{"formula": "SiSb2O7", "sg": "P6_3/m", "xc": "PBEsol", "atomic volume [Å³/atom]": 15}